[PET-OMAD-S+D3(BJ) (machine-learned potential)] Hg6S3Se2Te (P3m1), neutral S-site vacancy (site 3 of 3), 36-site supercell, all Δμ = 0 relative to the elemental phases: defect formation energy = 1.55 eV